Simulation summary

Within r²SCAN+rVV10, NpSrNaBr6 in P-31c, #163 is found to have an energy above hull of 58 meV/atom, a cohesive energy of 3.89 eV/atom, a density of 4.45 g/cm³ and a formation energy with spin-orbit coupling of -1.988 eV/atom.